Computed values

r2SCAN-D4//ωB97X-D3(BJ) gives the gas-phase dissociative electron attachment e⁻ + MoCl4(NH2) → MoCl4⁻ + NH2 (remark: not checked against measurements) a thermochemical threshold energy at 0 K of -0.30 eV.